formula & system & method & remark & log10 of the rate constant of molecular desorption in s⁻¹ (150 °C) \\
\hline
clean ruthenium (0001) surface & HfI4 adsorbed on a full inhibitor layer of ethanol (bound by EtOH → C2H5O* + ½ H2; 5.7 per nm²), supercell area of 1.57 nm² & transition-state theory on r2SCAN+rVV10 & not checked against measurements; it binds more strongly between the inhibitors; rates may be too high at low temperature; with estimated vibrations & 12.3 \\